Computed values

crystal	symmetry	theory	K_0 [GPa]
hexagonal Zr3Rh2NiGa3	P-62m, no. 189	PET-OMat-S (machine-learned potential)	140